DFT results

Crystal, Symmetry, System, Method, Remark, Result, observed
Li2EuGeS4, I-42m, "(100) surface, 6.5 Å film", DFT-r2SCAN, -, computed energy band gap 0.8 eV, "bulk Li2EuGeS4 (tetragonal, I-42m): band gap 2.54 eV"
Zn₃S₂Se, Cmc2₁, "indium-on-zinc substitution (site 3 of 3), 8.33% In", DFT-HSE06, -, computed largest eigenvalue gap in the neighborhood of the Fermi level 2.231 eV; computed electronic gap between occupied and empty levels 0.000 eV, -
InGaAl₄As₆, Pm, "zinc-on-aluminum substitution (site 2 of 4), 1 in 16", DFT-r2SCAN, -, a-axis lattice constant 7.046 angstrom; unit cell dimension b 4.048 angstrom; length of lattice vector c 9.958 angstrom; average distance from the dopant site to its 4 nearest neighbors 2.461 angstrom; ΔV/V (per-atom volumes) -0.164 %, -
NaMgSb, P4/nmm, "(100) surface, 11.5 Å film", DFT-r2SCAN, -, γ_surf 0.6 J/m2, -
CaNbRh₂(110) surface, P4/mmm, 6.7 Å film, DFT-HSE06, -, computed energy band gap 0.0 eV, -
V2MoPd, -, "(110) film, about 11 Å thick, with Ni for the outermost Pd", DFT-HSE06, -, work function 4.4 eV, -
HfTa₅Mo₆, Immm, "neutral hafnium antisite on the tantalum site (site 1 of 3), 24-atom cell, from the pure elements", DFT-PBEsol, -, defect formation enthalpy ΔHf 0.5 eV, -
CaNi₂Ga, P6₃/mmc, "neutral vacancy on the nickel sublattice, 32-atom cell", optB86b-vdW, -, density of states N(E) averaged over approximately EF ± 0.4 eV 0.610 states/eV per atom, -
Nb₅Ga₂Sb, I4/mcm, -, DFT-PBEsol, -, density of states N(E) averaged over approximately EF ± 0.4 eV 0.374 states/eV per atom, -
Ba₅Bi₂O₂(001) surface, C2/m, 15.5 Å film, DFT-PBEsol, -, electron affinity 1.9 eV, -
Ta3Mo, P21/m, "(010) surface, 6.9 Å film", DFT-PBEsol, -, density of states N(E) averaged over approximately EF ± 0.2 eV 1.021 states/eV per atom, -
Rb2CaBr4, C2/m, "(010) surface, 10.8 Å film", DFT (LDA), doubtful: it includes the strain energy of another functional's geometry, γ_surf 0.3 J/m2, -
MgCd₂Zn₃Te₆, Pmm2, "neutral cadmium antisite on the tellurium site (site 3 of 6), 24-atom cell", r²SCAN+D4, -, computed largest eigenvalue gap in the neighborhood of the Fermi level 0.950 eV; computed electronic gap between occupied and empty levels 0.000 eV, -
MgZrPd2, P4/mmm, "(110) surface, 4.5 Å film", DFT-r2SCAN, -, density of states N(E) averaged over approximately EF ± 0.2 eV 0.551 states/eV per atom, -
ordered Cd₀.₄Hg₀.₄Zn₀.₂Se, I4̄m2, -, Stillinger-Weber (force field), -, elastic tensor component C44 27.76 GPa; isotropic Poisson ratio (VRH) 0.303, -
KH2MnPO5, Pmn21, "(100) surface, 5.7 Å film", LDA+U, not the ground state, electron affinity 2.2 eV, -
In₂AlPAs₂, I4̄m2, -, DFT-HSE06, -, computed largest eigenvalue gap in the neighborhood of the Fermi level 1.413 eV; computed electronic gap between occupied and empty levels 1.413 eV, -
Sc2HfIr2, P-3m1, "(11-20) surface, 8.9 Å film", vdW-DF3-opt2, -, work function 4.0 eV, -
copper metasilicate, Pmma, "tin-on-silicon substitution, 25% Sn", PBEsol+DMFT, not the ground state, largest screened d-shell local moment in the paramagnetic phase 0.860 μ_B; largest unscreened (instantaneous) d-shell local moment 0.939 μ_B, -
CdZn4S2Se3, R3m, -, PET-OMat-S (machine-learned potential), -, cell volume per atom 23 Å3/atom, -
ZrTiCu(100) surface, P4/nmm, 4.6 Å film, r²SCAN+rVV10, -, work function 3.7 eV, -
CeOsSi3, I4mm, "(100) surface, 12.5 Å film", DFT-r2SCAN, -, average nearest-neighbor distance ⟨dNN⟩ 2.486 angstrom; vertical distance between the film's topmost and bottommost nuclei 10.60 angstrom; smallest interatomic separation 2.299 angstrom, -
YCu₂Ga₂, P4/nmm, -, r²SCAN+SOC, -, cell volume per atom 17 Å3/atom, -
GeSb₄Se₇, P3̄m1, "chlorine-on-selenium substitution (site 3 of 4), 1 in 28", r²SCAN+rVV10, -, a-axis lattice constant 4.034 angstrom; length of lattice vector c 22.55 angstrom; average distance from the dopant site to its 3 nearest neighbors 2.915 angstrom; ΔV/V (per-atom volumes) 0.986 %, -
ScRhNi₂B, P4/mmm, "neutral vacancy on the rhodium sublattice, 30-atom cell", r²SCAN+rVV10, -, density of states N(E) averaged over approximately EF ± 0.4 eV 0.441 states/eV per atom, -
Th₅Pb₄, P6₃/mcm, "cadmium-on-lead substitution (8-fold site), 1 in 16", SCAN+rVV10, doubtful: it includes the strain energy of another functional's geometry, substitution energy E_sub 0.9 eV, -
KAuC2, P4/mmm, -, BEEF-vdW, -, computed energy band gap 2.1 eV, -
Ti₅Co, P6₃/mmc, -, r²SCAN+rVV10, -, density of states N(E) averaged over approximately EF ± 0.4 eV 1.129 states/eV per atom, -
cadmium metastannate, P2₁/m, -, DFT-PBEsol, -, "Voigt–Reuss–Hill shear modulus 31.82 GPa; Young's modulus (Voigt–Reuss–Hill average) 86.99 GPa; isotropic Poisson ratio (VRH) 0.367; polycrystalline longitudinal sound velocity 4.951 km s⁻¹; speed of sound (shear waves, polycrystal) 2.269 km s⁻¹", "CdSnO3 (perovskite structure, Pnma): longitudinal speed of sound 6.33 km/s (polycrystal), transverse speed of sound 3.38 km/s (polycrystal)"
Mg₂Au₃Bi, P4/mmm, "arsenic-on-bismuth substitution, 1 in 4", DFT-PBEsol, -, density of states N(E) averaged over approximately EF ± 0.4 eV 0.378 states/eV per atom, -
Li2Ba2ZrS5, C2/m, "(010) surface, 8.0 Å film", HISS+SOC, -, computed minimum direct energy gap 3.428 eV, -
palmierite-type Ba3Nb2O8, R-3m, "Ge substituting for O (2-fold site), 1 in 32", DFT-HSE06, -, substitution energy E_sub 7.6 eV, -